Simulation summary

MoNF₂* → MoF₂* + N* on the Mo/N-terminated β-Mo₂N(001) surface was studied in rev-vdW-DF2 (remark: the saddle has no imaginary mode on a rigid slab; the barrier may be too low, as DFT didn't follow the whole path), where its Mo-N bond length in the transition state (breaking bond) equals 2.61 Å, its Bader charge on the adsorbate in the transition state (net) equals -1.44 e and its change in forward activation energy on including zero-point energy equals -0.05 eV.